{"compound": "hexagonal IrNi5", "space_group": "#189", "method": "MACE-MPA-0 (machine-learned potential)", "bulk modulus [GPa]": 224}
{"compound": "MgHgSe2", "space_group": "Pmn21", "method": "GGA-PBEsol", "bulk modulus [GPa]": 48}
{"compound": "Ca4MgIn3", "space_group": "R-3m", "method": "GGA-PBEsol", "bulk modulus [GPa]": 36}
{"compound": "HfRhCuZn", "space_group": "F-43m", "method": "GGA-PBEsol", "bulk modulus [GPa]": 168}
{"compound": "tetragonal Zn7Al", "space_group": "#139", "method": "PET-MAD-S 1.6 (machine-learned potential)", "bulk modulus [GPa]": 72}
{"compound": "tetragonal Zr4Cu3", "space_group": "#139", "method": "MACE-MPA-0 (machine-learned potential)", "bulk modulus [GPa]": 106}
{"compound": "MnNi2", "space_group": "I41/amd", "method": "GGA-PBEsol", "bulk modulus [GPa]": 192}
{"compound": "rhombohedral BeCd3Te3Se", "space_group": "#160", "method": "HSE", "bulk modulus [GPa]": 47}